{"formula": "reduced-density amorphous InGaZnO4 (ρ = 4.75 g cm⁻³)", "case": "O atom (bonded to 1 In, 1 Ga and 1 Zn; 3.19 Å from the defect) at interstitial H (charge -1; as a hydroxyl; nearest metals Ga at 2.4 Å, In at 2.5 Å, Zn at 2.7 Å, In at 2.9 Å and In at 3.0 Å)", "xc": "HSE06 on r2SCAN geometries", "remark": "such values missed their lab check; a learned potential made the glass; metals trap two of the electrons, and in HSE06 such forms are almost never as stable as charge +1", "¹⁷O quadrupolar coupling constant C_Q [MHz]": 4.68}
{"formula": "amorphous InGaZnO_x (In/Ga/Zn molar ratio 1/1/2)", "case": "O atom (bonded to 1 In, 1 Ga and 2 Zn at 1.81 to 2.19 Å), pristine structure from quench run 1", "xc": "LAK on r2SCAN geometries", "remark": "such values missed their lab check; a learned potential made the glass", "¹⁷O quadrupolar coupling constant C_Q [MHz]": -2.01}
{"formula": "amorphous InGaZnO_x (In/Ga/Zn molar ratio 2/1/1)", "case": "O atom (bonded to 2 In and 1 Ga; 3.39 Å from the defect) at an O vacancy (charge 0; the missing O was bonded to 3 In and 1 Ga; nearest metals In at 1.8 Å, Ga at 1.9 Å, In at 2.6 Å, In at 3.4 Å and In at 3.6 Å)", "xc": "r²SCAN", "remark": "such values missed their lab check; a learned potential made the glass", "¹⁷O quadrupolar coupling constant C_Q [MHz]": 4.65, "η (EFG)": 0.56}
{"formula": "amorphous Ga2O3", "case": "O atom (bonded to 3 Ga; 3.06 Å from the defect) at an O vacancy (charge 0; the missing O was bonded to 3 Ga; nearest metals Ga at 1.4 Å, Ga at 1.6 Å, Ga at 2.1 Å, Ga at 3.0 Å and Ga at 3.4 Å)", "xc": "r²SCAN", "remark": "such values missed their lab check; a learned potential made the glass", "¹⁷O quadrupolar coupling constant C_Q [MHz]": 5.94, "η (EFG)": 0.41}
{"formula": "amorphous InGaZnO_x (In/Ga/Zn molar ratio 1/3/6)", "case": "O atom (bonded to 1 Ga and 2 Zn; 3.21 Å from the defect) at interstitial H (charge +1; as a hydroxyl; nearest metals Zn at 2.4 Å, Zn at 2.5 Å, Zn at 2.5 Å, Zn at 2.6 Å and Ga at 2.8 Å)", "xc": "r²SCAN", "remark": "such values missed their lab check; a learned potential made the glass", "¹⁷O quadrupolar coupling constant C_Q [MHz]": 5.07, "η (EFG)": 0.42}
{"formula": "amorphous InGaZnO_x (In/Ga/Zn molar ratio 1/2/1)", "case": "O atom (bonded to 2 In and 1 Zn at 1.93 to 2.22 Å), pristine structure from quench run 4", "xc": "HSE06 on r2SCAN geometries", "remark": "such values missed their lab check; a learned potential made the glass", "¹⁷O quadrupolar coupling constant C_Q [MHz]": 2.95}
{"formula": "a-InGaO (In:Ga = 3:1)", "case": "O atom (bonded to 2 In and 1 Ga at 1.86 to 2.15 Å), pristine structure from quench run 4", "xc": "r2SCAN with semicore states", "remark": "such values missed their lab check; a learned potential made the glass", "¹⁷O quadrupolar coupling constant C_Q [MHz]": 5.17}
{"formula": "amorphous InGaZnO_x (In/Ga/Zn molar ratio 3/1/2)", "case": "O atom (bonded to 3 In and 1 Zn at 2.00 to 2.19 Å), pristine structure from quench run 3", "xc": "LAK on r2SCAN geometries", "remark": "such values missed their lab check; a learned potential made the glass", "¹⁷O quadrupolar coupling constant C_Q [MHz]": -1.54}